| Crystal | Symmetry | System | Functional | Remark | Result |
|---|---|---|---|---|---|
| In-Ga-Zn oxide (amorphous, 3:1:1 metal atomic ratio) | - | Zn atom (bonded to 4 O at 1.91 to 2.06 Å), undefected host, quenched structure no. 7 | HSE06 on r2SCAN geometries | such values missed their lab check; a learned potential made the glass | C_Q(⁶⁷Zn) -20.2 MHz |
| 2H-tungsten diselenide | P6₃/mmc | Cl–Ta complex (Cl_{Se}–Ta_{W}), 2H polytype, at the measured lattice, charge 0, atom: Se with 2 W at 2.53 Å and 1 Ta at 2.56 Å, 2.6 Å from the defect | HSE06 ΔSCF on r2SCAN geometries | such values missed their lab check, which had only other elements | Se 3d core-level shift relative to the perfect crystal -0.22 eV |
| tantalum diboride | P6/mmm | Nb hopping between interstitial positions | DFT-r2SCAN | not checked against measurements; the ideal crystal is unstable in this method | E_m in the (001) plane 1.37 eV; upper-bound activation energy for migration in three dimensions 2.50 eV; solution energy at the highest saddle point, relative to bulk Nb 12.43 eV; E_int − E_min, with E_int for the true interstitial and E_min for the lowest-energy form, on a host site 0.09 eV; direct interstitial hopping barrier (no intermediate substitutional configuration) 2.41 eV |
| deprotonation of [Ce(C₁₀H₁₃N₂O₈)(H₂O)₂] to [Ce(C₁₀H₁₂N₂O₈)(H₂O)₂]⁻ and H⁺ in aqueous solution | - | ligand, in any protonation state: ethylenediaminetetraacetate | LC-ωPBE-D3(BJ)/SMD//B3LYP-D4 with no outer waters and a literature proton hydration energy | the same calculation in ωB97M-V/SMD missed its lab check; the method's mean absolute error on like measurements is 4.1 log units | pK_a at 25 °C 2.9 |
| missing oxygen atom in amorphous In-Sn-Zn oxide with In, Sn and Zn in the atomic ratio 3:1:2 | - | mean value over the sites | HISS + transition-state theory with r2SCAN prefactors | a learned potential made the glass; not checked against measurements; leaves out hops that are too fast for the theory, which lowers the mean | log10 rate constant (s⁻¹) at 250 °C for the lowest-barrier vacancy migration step, q = +2 6.0; log10 rate constant (s⁻¹) at 400 °C for the lowest-barrier vacancy migration step, q = +2 7.6 |
| In-Ga-Zn oxide (amorphous, 3:1:2 metal atomic ratio) | - | O atom (bonded to 3 In and 1 Zn; 3.80 Å from the defect) at interstitial H (charge -1; as a hydroxyl; nearest metals Ga at 2.4 Å, Ga at 2.5 Å, In at 2.6 Å, In at 2.7 Å and Zn at 3.2 Å) | HSE06 on r2SCAN geometries | such values missed their lab check; a learned potential made the glass; it may ionize in a larger cell; metals trap two of the electrons, and in HSE06 such forms are almost never as stable as charge +1 | ¹⁷O NMR quadrupolar coupling parameter C_Q -2.18 MHz |
| In-Ga-Zn oxide (amorphous, 1:3:6 metal atomic ratio) | - | O atom (bonded to 4 Zn; 3.90 Å from the defect) at an O vacancy holding one H (charge -1; as H on metal; the missing O was bonded to 1 Ga and 3 Zn; nearest metals Zn at 1.5 Å, Ga at 1.7 Å, Zn at 2.0 Å, Zn at 2.3 Å and Ga at 3.5 Å) | DFT-r2SCAN | such values missed their lab check; a learned potential made the glass; metals trap two of the electrons, and in HSE06 such forms are almost never as stable as charge +1 | ¹⁷O NMR quadrupolar coupling parameter C_Q 4.51 MHz; asymmetry parameter of the nuclear quadrupole interaction 0.31 |
| Pb2ZrTiO6 | R3m | Cr on Pb's site, on the 3a site with 9 O neighbours at a mean 2.77 Å | DFT-HSE06 | a lower state may be missing; less sure for a partly filled d or f shell; the host's gap is unsure; this method missed its lab check | E(+3/+1) - E_VBM 1.19 eV; E_CBM - E(+3/+1) 2.73 eV; E(+1/0) - E_VBM 1.87 eV; E_CBM - E(+1/0) 2.05 eV; E(0/-1) - E_VBM 3.06 eV; E_CBM - E(0/-1) 0.86 eV |